DFT results

- Mg occupying the Cu site at the (211) twin boundary in θ-CuAl2, with 1.36 solute atoms per square nanometre: r2SCAN (remark: not checked against measurements; may include another fault beside the boundary; a lower, rearranged form isn't counted) segregation energy from the same sort of site in bulk CuAl2 (negative if bound) (most stable site) -0.71 eV